Within HSE06 on r2SCAN geometries, an O atom (bonded to 1 In and 3 Zn; 2.92 Å from the defect) at an O vacancy (charge 0; the missing O was bonded to 2 Ga and 1 Zn; nearest metals Ga at 1.6 Å, Zn at 1.6 Å, Ga at 1.7 Å, Zn at 3.1 Å and In at 3.3 Å) in amorphous InGaZnO4 (remark: such values missed their lab check; a learned potential made the glass) is found to have a ¹⁷O NMR quadrupolar coupling parameter C_Q of -2.03 MHz.
An O atom (bonded to 1 In and 2 Ga; 1.99 Å from the defect) at interstitial H (charge -1; as a hydroxyl; nearest metals Zn at 2.4 Å, Zn at 2.4 Å, Ga at 2.5 Å, Zn at 2.6 Å and Ga at 2.8 Å) in a-In–Ga–Zn–O with cation ratio In:Ga:Zn = 4:2:3 was studied in HSE06 on r2SCAN geometries (remark: such values missed their lab check; a learned potential made the glass; it may ionize in a larger cell; metals trap two of the electrons, and in HSE06 such forms are almost never as stable as charge +1), where its ¹⁷O NMR quadrupolar coupling parameter C_Q equals 4.94 MHz.